DFT results

Q: What does r²SCAN give for Pd12Mn3W [P4/mmm, no. 123]?
A: The shortest Pd–Pd distance is 2.71 angstrom, the minimum W–Pd interatomic distance is 2.71 angstrom and the minimum Mn–Pd interatomic distance is 2.72 angstrom.

Q: What does r²SCAN give for Ga8Pd3Mg3 [Immm, no. 71]?
A: The shortest Ga–Ga distance is 2.49 angstrom, the minimum Pd–Ga interatomic distance is 2.56 angstrom, the minimum Mg–Pd interatomic distance is 2.76 angstrom and the minimum Mg–Ga interatomic distance is 2.93 angstrom.

Q: What does r²SCAN give for InZrY2 [P4/mmm, no. 123]?
A: The minimum Y–In interatomic distance is 3.26 angstrom and the minimum Y–Zr interatomic distance is 3.37 angstrom.

Task: estimate the r²SCAN result for NbZr2HfN [P4/mmm, no. 123].
Answer: minimum Hf–N interatomic distance 2.20 angstrom, minimum Zr–N interatomic distance 2.26 angstrom and minimum Zr–Nb interatomic distance 3.15 angstrom

Q: What does r²SCAN give for Tb5Ir4Ge10 [P4/mbm]?
A: The minimum Ir–Ge interatomic distance is 2.45 angstrom, the shortest Ge–Ge distance is 2.47 angstrom and the minimum Tb–Ge interatomic distance is 2.92 angstrom.

Task: estimate the r2SCAN+rVV10 result for Ba8AsP3I4 [R-3m, no. 166].
Answer: minimum Ba–P interatomic distance 3.20 angstrom, minimum Ba–As interatomic distance 3.23 angstrom and minimum Ba–I interatomic distance 3.66 angstrom

Task: estimate the r2SCAN+rVV10 result for Np3PaCs4S12 [Im-3m, no. 229].
Answer: minimum Np–S interatomic distance 2.61 angstrom, minimum Pa–S interatomic distance 2.62 angstrom and minimum Cs–S interatomic distance 3.70 angstrom

Q: What does r²SCAN give for Pd3CaSb2 [C2/m, no. 12]?
A: The minimum Pd–Sb interatomic distance is 2.60 angstrom and the minimum Ca–Pd interatomic distance is 3.15 angstrom.